DFT results

Task: estimate the r2SCAN molecular dynamics result for one impact of a neutral 15 eV Ar atom on uncovered amorphous Al$_{2}$O$_{3}$ surface (perpendicular impact, aimed 0.79 Å laterally from an O atom lying 0.6 Å beneath the top and 0.88 Å from an Al atom 1.2 Å beneath the top, 0 K slab) (remark: not checked against measurements; one trajectory, not a mean; a learned potential made the glass).
Answer: angle of emergence of the backscattered Ar from the normal 48 deg and scattering angle θ of reflected argon (from the direction of incidence) 132 deg